First-principles data

Pt$_2$Al$_3$ (#164), stoichiometric composition / r2SCAN + transition-state theory with r2SCAN vibrations (remark: this method missed its lab check on diffusion in compounds; a lower path may exist) / Arrhenius activation energy of the c-axis mass-transport diffusion coefficient of Pt (not the tracer coefficient) at 300 °C 4.72 eV / lg D of Pt parallel to c at 100 °C, mass-transport diffusivity rather than tracer diffusivity, D in cm² s⁻¹ -63.2 / lg D of Pt parallel to c at 300 °C, mass-transport diffusivity rather than tracer diffusivity, D in cm² s⁻¹ -41.0 / lg D of Pt parallel to c at 400 °C, mass-transport diffusivity rather than tracer diffusivity, D in cm² s⁻¹ -34.8 / frequency factor D$_0$ for net transport of platinum along c, as distinct from tracer diffusion 3 cm²/s / activation volume for net-transport (non-tracer) diffusion of Pt along the c axis 0.92 atomic volumes